* Ge3Sn in P63mc: MS2 computed energy band gap 0.00 eV
* orthorhombic Hf3Nb5C2N6 in Amm2, orthorhombic, +2% (001) biaxial strain: DFT (PBE) computed energy band gap 0.00 eV